{"compound": "Cs₈Zn₁₁GeS₁₆", "space_group": "P1", "method": "r²SCAN, without spin-orbit coupling, over all directions", "conduction-band effective mass [m_e]": 0.92}
{"compound": "BaPtSi", "space_group": "Cmce", "method": "r²SCAN", "average volume per atom [Å³/atom]": 26.7}
{"compound": "CaGa", "space_group": "Pnma", "method": "r²SCAN", "net magnetization [Bohr magnetons per atom]": 0.00}
{"compound": "Fe₉Al₂B₉", "space_group": "Cmcm", "method": "r²SCAN", "net magnetization [Bohr magnetons per atom]": 0.78}
{"compound": "(213) PtZn₃ surface", "space_group": "I4/mmm", "method": "r²SCAN", "surface formation energy [J m⁻²]": 1.29}
{"compound": "Tb₂CdTe₄", "space_group": "Fd-3m", "method": "HSE", "remark": "4f levels left out", "theoretical direct band gap [eV]": 0.57}
{"compound": "Bi₄AuTe₃", "space_group": "R-3m", "method": "r²SCAN+rVV10", "ρ_calc [g/cm³]": 9.21, "energy above the lowest-energy combination of other phases [meV atom⁻¹]": 19, "cohesive energy [eV per atom]": 2.85, "total DOS at the Fermi energy [per eV per atom]": 0.29}
{"compound": "AcSnGe", "space_group": "Cmcm", "method": "r²SCAN", "average volume per atom [Å³/atom]": 30.0}
{"compound": "ZrFeP", "space_group": "P-62m", "system": "spin-unpolarized", "method": "r²SCAN", "enthalpy of formation [eV per atom]": -0.89}
{"compound": "scheelite-type ScVO₄", "system": "ion: Cu, by: interstitial, directions: 1", "method": "r²SCAN (on a learned potential's structures, which DFT didn't relax again where its forces were small, with any size correction from that potential's own relaxations)", "copper interstitial migration energy along the most favorable pathway [eV]": 1.34}
{"compound": "Sr₂PrSbO₆", "space_group": "P2₁/c", "method": "HSE", "remark": "4f levels left out", "theoretical direct band gap [eV]": 5.66}
{"compound": "Ba3AlO4F", "space_group": "I4/mcm", "method": "r²SCAN+rVV10", "net magnetization [Bohr magnetons per atom]": 0.00}